Simulation summary

Crystal	Space group	Method	Remark	ΔH_f [eV/atom]	measured
tetragonal Ge1 Mo1 N4 Na2	I-4, #82	HSE06 hybrid DFT	-	-0.31	-
cubic palladium copper arsenide (PdCu4As)	F-43m, #216	SCAN	-	0.05	-
trigonal indium gallium aluminum arsenide (InGa2AlAs4)	P3m1, #156	HSE06 hybrid DFT	doubtful: it includes the strain energy of another functional's geometry	-0.45	-
monoclinic antimony sulphoiodide	C2/m, #12	vdW-DF3-opt2	-	-0.54	SbSI (phase not stated): formation enthalpy -25.4 kcal/mol, or -0.367 eV/atom (vapour pressure measurement)